r2SCAN-D4//ωB97X-D3(BJ) run on gas-phase conversion of Al(CH3)3 to Al(SiH3)(CH3)2 via silylation by SiH4 with release of CH4 (remark: not checked against measurements) finished: enthalpic barrier at 298 K from infinitely separated reactants along the singlet reaction path = 100.8 kJ/mol
RPBE run on a regular Zn-O bond near the interface of amorphous HfO2 on amorphous InGa3Zn2O8, 0.3 Å into the amorphous HfO2 from interface 1, total charge 0, reaction: Zn-O + H2 → Zn-H + H-O (remark: one path at one site in one model; the bonds that change differ from those named; the end differs between HSE06 and r2SCAN; not checked against measurements) finished: reverse activation energy = 0.20 eV, reaction energy = -0.15 eV
transition-state theory on rev-vdW-DF2//r2SCAN+rVV10 run on LaF3(0001), ligand transfer F* + SiCl4 → Cl* + SiFCl3, which hands Cl to a top La atom (originally bonded to 9 F), 1.33 nm² cell (remark: r2SCAN+rVV10 missed its lab check on barriers; other bonds change too) finished: log10 r (r in s⁻¹ per free site) from the gas phase at 1 Torr, 150 °C = 0.8, log10 r (r in s⁻¹ per free site) from the gas phase at 1 Torr, 250 °C = 0.9, log10 r (r in s⁻¹ per free site) from the gas phase at 1 Torr, 350 °C = 1.0, log10 of the rate constant (s⁻¹) from the adsorbed state at 150 °C = 8.4, log10 of the rate constant (s⁻¹) from the adsorbed state at 250 °C = 9.3, log10 of the rate constant (s⁻¹) from the adsorbed state at 350 °C = 9.9
r2SCAN+rVV10 run on wurtzite AlN with Si on 18.8% of the cation sites and compensating vacancies on 6.25% of the cation sites, stress-free, one quasi-random Al36Si9N48 cell, uniform polarization reversal through the layered hexagonal structure finished: volume per cation site at the transition state = 18.87 Å³, c/a at the transition state = 1.285, theoretical bandgap (at the transition state) = 3.54 eV